Calculated properties

With DFT (PBEsol), we obtain for Ta2TiVC4 [C2/m] a closest atom–atom distance of 2.133 Å.

Calculations on a sheet of SbVSe4 [P2/m] (2 layers) with DFT (PBE) yield a net magnetization of 0.1 μB/atom.

Calculations on TaWN2 [Pmm2] with rSCAN yield a N(E) within ~0.4 eV of E_F of 0.385 states/eV per atom.

With DFT (PBEsol), we obtain for zinc-blende CdS [F-43m] a lattice constant a of 5.833 Å, a density ρ of 4.836 g/cm3, a mean nearest-neighbour distance of 2.526 Å and a closest atom–atom distance of 2.526 Å. When it is measured, a = 5.818 Å (β (cubic)) and the density is 4.87 g/cm³ (hawleyite, calculated from X-ray cell).

Calculations on InGaAl2O6 [R3] with RPBE yield a V/N of 10 Å³ per atom.

Calculations on a Mo substitutional on Sn (next to 6 S) in SnSSe [P3m1] (substitution level 1/8) with r²SCAN+rVV10 yield a ΔE_sub of 0.3 eV.

With DFT (PBEsol), we obtain for a neutral Cd antisite on the As site in Pd5CdAs [P4/mmm] (28-atom supercell, referenced to the pure elements) a defect formation enthalpy ΔH_f of 2.6 eV.

Calculations on MoSiC2 [P6_3mc] with DFT (PBEsol) yield a c33 of 450.4 GPa, a c44 of 75.24 GPa, a Poisson's ratio (Voigt–Reuss–Hill average) of 0.303, a polycrystalline longitudinal elastic wave velocity v_l of 8.200 km s⁻¹, a transverse sound velocity v_t of the polycrystalline aggregate of 4.362 km s⁻¹ and an elastic Debye temperature θ_D of 643.1 K.

Calculations on a P substitutional on O (4-fold site) in HgZnO2 [P3m1] (substitution level 1/18) with DFT (PBEsol) yield a net spin magnetisation per cell of 1.066 μ_B and a max. atomic spin moment m_s of 0.190 μ_B.

With DFT (PBEsol), we obtain for the (10-10) face of SiC (silicon carbide) [P6_3/mmc] (9.9 Å thin film) a N(E) within ~0.2 eV of E_F of 0.407 states/eV per atom.

Calculations on an atomically thin sheet of Sn2S2SeTe with DFT (PBE) yield a lattice constant a of 3.835 Å, a unit-cell parameter b of 6.681 Å, a mean nearest-neighbour distance of 2.699 Å, a thickness excluding van der Waals radii of 3.335 Å and an average bond length from Sn to its 6 closest atoms of 2.735 Å.

With DFT (PBEsol), we obtain for Ge3Si3C2 [R3m] a N(E) within ~0.4 eV of E_F of 0.185 states/eV per atom.

With PBE+D3, we obtain for the (11-20) surface of Hg2SSe [P3m1] (4.3 Å film) (remark: doubtful: it includes the strain energy of another functional's geometry) a surface energy σ of 0.3 J/m².

With r²SCAN+D3(BJ), we obtain for a sheet of VSnSe4 [P2/m] (2 layers) an energy of cleavage of 0.4 J/m².

Calculations on the (11-20) face of NaMoSO [R3m] (7.6 Å thin film) with optB86b-vdW yield a work function of 2.9 eV.

Calculations on the (110) face of galena (lead(II) sulfide) [Fm-3m] (8.5 Å thin film) with rSCAN yield an ionization energy of 4.9 eV. Measurements on PbS (Fm-3m) find an ionisation energy of 5 eV (photoemission threshold).

With DFT (PBE), we obtain for a neutral Al vacancy (site 1 of 3) in Ga4Al3As7 [Cm] (42-atom cell) (remark: doubtful) a net spin magnetisation per cell of 0.166 μ_B and a max. atomic spin moment m_s of 0.028 μ_B.

Calculations on the (010) face of TaWMo [Fmm2] (6.9 Å thin film) with DFT (LDA) yield a N(E) within ~0.2 eV of E_F of 0.976 states/eV per atom.

Calculations on the (100) surface of YSc2In2N5 [C2/m] (14.0 Å film) with HSEsol (remark: doubtful: the gap is so narrow that the bands may be crossed or inverted) yield a calculated E_g (direct) of 0.511 eV.

With DFT (r2SCAN), we obtain for Bi2Sb2SeSTe4 [Cm] a density ρ of 6.522 g/cm3, a mean nearest-neighbour distance of 2.945 Å, a lattice constant a of 21.03 Å, a unit-cell parameter b of 4.252 Å, a c of 7.367 Å and a lattice parameter β (conventional cell) of 97.32 deg.

Calculations on an atomically thin sheet of 2H graphite (carbon) (3-layer-thick film) with DFT (LDA) (remark: without LO-TO splitting) yield a top zone-centre optical mode of 1611 cm-1.

Calculations on the (11-20) face of Cd4ZnTe5 [R3m] (9.1 Å thin film) with optB88-vdW yield an E_vac − E_CBM of 3.9 eV.

With DFT (PBE), we obtain for the (11-20) face of CdHgZn3S5 [R3m] (5.9 Å thin film) an ionization energy of 6.0 eV.

With DFT (PBE), we obtain for Zn substituting for Mg in MgInAlO4 [R3m] (1 in 4) a lattice constant a of 3.310 Å, a c of 25.55 Å, a mean dopant-site bond length (CN = 4) of 1.998 Å and a per-atom volume change ΔV/V_0 of 0.244 %.